Computed values

| Formula | Case | Functional | Remark | Ea for diffusion [eV] |
|---|---|---|---|---|
| one nitrogen atom introduced into the amorphous W64B20N16 structure | mean over cells, without zero-point energy | RPBE on rescaled r2SCAN geometries | not checked against measurements; a site's energy may be too low, if the glass itself settled; a most stable site has a host atom moved to another place, and a lower one may have been missed; a cell of the glass isn't fully settled; the settled glass's own saddles weren't calculated, which makes the barrier unsure; exchange with the host's own atoms wasn't searched, and may be easier; for H in metallic glasses such barriers are mostly above the measured ones; a learned potential made the glass | 2.31 |
| one bromine atom introduced into the amorphous Ru50Ta50 structure | in one cell, at the highest saddle of the easiest endless path, with nearby atoms Ru 2.43, Ta 2.49, Ta 2.50, Ru 2.53, Ta 2.62, Ru 2.70, Ru 2.76 Å away, without zero-point energy | PBEsol on rescaled r2SCAN geometries | not checked against measurements; a most stable site has a host atom moved to another place, and a lower one may have been missed; for H in metallic glasses such barriers are mostly above the measured ones; a learned potential made the glass | 2.23 |